Task: estimate the r²SCAN result for tetragonal AsZr₂ in I4/mmm, No. 139.
Answer: electrons per atom (filled shells, Zr 4d) 3.2, band centre from the Fermi level (filled shells, Zr 4d) -2.11 eV, electrons per atom (filled shells, As 4s) 1.5, band centre from the Fermi level (filled shells, As 4s) -12.00 eV, electrons per atom (filled shells, As 4p) 3.7 and band centre from the Fermi level (filled shells, As 4p) -4.17 eV